| Formula | Symmetry | System | Method | Result |
|---|---|---|---|---|
| NiPtSi | F-43m | - | r2SCAN | volume 14.4 Å^3/atom |
| KCsO | F-43m | ε_biax = +1.6% in the (111) plane | PBE0 | calculated min. direct gap 4.517 eV |
| NbSn2 | Fddd | on the lattice of VSn2 | PBE | N(E) within ~0.4 eV of E_F 0.508 states/eV per atom |
| Al₈NiCuTa₂ | P4/mmm | - | EAM (force field) | volume 20.7 Å^3/atom |
| PbSnBa₂O₆ | I4/m | - | HSE06 | calculated min. direct gap 1.514 eV |
| BiSb (bismuth antimonide) | P2₁/m | - | LDA | B_0 43 GPa |
| CuPt-type In₀.₅Ga₀.₅P | - | - | GFN1-xTB (tight binding) | lowest ω_opt(Γ) (< 0 if imaginary) 53.80 1/cm |
| Pb2HfSnO6 | P4/mmm | at 10 GPa | r2SCAN | (V − V_0)/V_0 -4.886 % |